DFT results

| Formula | System | Functional | Remark | Intensity-weighted band center in the harmonic approximation [cm⁻¹] |
|---|---|---|---|---|
| β-Si3N4(0001) with 6.0 NH2 and 6.0 NH per nm² | band of the symmetric N-H stretch of weakly hydrogen-bonded NH2 bonded to Si (2 modes per cell) at the reacting site after the step Ru(dmbd)(CO)3 → Ru(dmbd)(CO)2* + CO (dmbd = 2,3-dimethylbutadiene), 1.5 nm² cell | rev-vdW-DF2 | such values missed their lab check in r2SCAN+rVV10; the product may have lower forms | 3409 |